4H-silicon carbide (P6_3mc, hexagonal), O_C–Va_C, 4H polytype, charge -1, spin 1/2, on the hexagonal site of C and the quasi-cubic site of C, about Cs symmetry, nucleus: Si with 2 C at 2.19 to 2.20 Å and 3 Si at 2.30 to 2.42 Å, with the most spin
functional: PBEsol on HSE06 geometries
net spin on the atom (in its Voronoi cell): 0.132 electrons

diamond cubic silicon (Fd-3m, cubic), S_Si–C_i, charge +1, spin 1/2, about Cs symmetry, nucleus: Si with 4 Si at 2.35 Å, 5.43 Å from the atom with the most spin, mean of 2 alike
functional: PBEsol on HSE06 geometries
remark: another electronic state than HSE06's
net spin on the atom (in its Voronoi cell): 0.006 electrons